low-density a-InGaZnO₄ model with ρ = 5.24 g·cm⁻³, O atom (of a hydroxyl; neighbours Ga at 2.02 Å (which has 5 O), In at 2.18 Å (5 O); H at 1.002 Å; 1.0 Å from the defect) at interstitial H (charge -1; as a hydroxyl; nearest metals Ga at 2.5 Å, In at 2.6 Å, In at 2.9 Å, Ga at 2.9 Å and In at 3.0 Å) by r²SCAN (remark: not checked against measurements; a learned potential made the glass; metals trap two of the electrons, and in HSE06 such forms are almost never as stable as charge +1; includes a lasting rearrangement of the glass; without the cell's charged background, about 0.2 eV higher per unit of positive charge; with the core hole its sign may differ) -> initial-state contribution to the O 1s binding energy shift from the average over O atoms in the defect-free film 0.43 eV, change in the atom's initial-state O 1s binding energy on introducing the defect -0.03 eV